Calculated properties

crystal & space group & functional & ε$_{1}$ at 633 nm & imaginary dielectric function ε$_{2}$(633 nm) \\
\hline
tetragonal BaIn & I4/mmm & r²SCAN & -4.8 & 13 \\
orthorhombic CaGaP & Pnma & r²SCAN & 17 & 6.1 \\
tetragonal Ca$_{2}$ZrPt$_{7}$P$_{3}$ & I$\bar{4}$m2 & r²SCAN & 1.7 & 20 \\
orthorhombic V$_{2}$MnRh$_{3}$ & Cmmm & r²SCAN & 1.5 & 40 \\
tetragonal La$_{2}$PdPt$_{4}$Si$_{3}$ & P$\bar{4}$m2 & r²SCAN & 0.42 & 15 \\
CaRhIrSi2 & I-4m2 & r²SCAN & 2.1 & 16 \\
tetragonal Fe$_{4}$Rh$_{5}$Au & P4/mmm & r²SCAN & 3.5 & 31 \\
tetragonal LaY$_{2}$In$_{9}$ & P4/mmm & r²SCAN & -18 & 28 \\
ScZr3Rh12 & P4/mmm & r²SCAN & -13 & 23 \\
cubic Fe$_{5}$Si$_{3}$ & Im$\bar{3}$m & r²SCAN & 14 & 35 \\
orthorhombic Mg$_{2}$Pd$_{3}$Au$_{3}$ & Pmmm & r²SCAN & -9.6 & 20 \\
rhombohedral Zr$_{2}$Zn$_{16}$Al & R3m & r²SCAN & 6.6 & 29 \\
tetragonal Au$_{2}$TiSn & P4/mmm & r²SCAN & 4.4 & 22 \\
hexagonal TiWP & P$\bar{6}$2m & r²SCAN & 20 & 32 \\
tetragonal Pt$_{3}$ZnAl$_{2}$ & P4/mmm & r²SCAN & -2.5 & 8.7 \\
orthorhombic AgSn$_{5}$ & Cmmm & r²SCAN & -35 & 28 \\